DFT (PBE) gives the (001) surface of MgZnO2 in I41/amd (4.3 Å film) a mean distance to the nearest neighbour of 2.126 Å, a distance between the film's outermost nuclei of 2.290 Å and a shortest distance between two atoms of 2.109 Å.
WC predicts that a slab cut parallel to the (110) plane of GaN (gallium nitride) (about 8 Å thick, with In for the outermost Ga) has an ionization potential of 4.5 eV.